Simulation summary

* an O vacancy near the interface of orthorhombic Hf0.5Zr0.5O2(100) on amorphous Al2O3, 5.9 Å into the orthorhombic Hf0.5Zr0.5O2 from interface 1, at a site bonded to 1 Hf + 2 Zr: HSE06 (remark: one site in one model; a metastable level; this method missed its lab check) vertical 0 → -1 transition level above the valence band maximum of orthorhombic Hf0.5Zr0.5O2 5.86 eV, E_relax after vertical transition (0 → -1) 0.77 eV, vertical -1 → 0 transition level above the valence band maximum of orthorhombic Hf0.5Zr0.5O2 4.18 eV, E_relax after vertical transition (-1 → 0) 0.91 eV, mass-weighted structural difference between the equilibrium geometries in charge states 0 and -1 3.0 amu^½ Å